Simulation summary

Task: estimate the PBE result for a slab model of the (110) surface of Sc2BC2 (thickness ≈ 9 Å, Li substituted for the outermost Sc).
Answer: density of states within about 0.2 eV of the Fermi level 0.372 states/eV per atom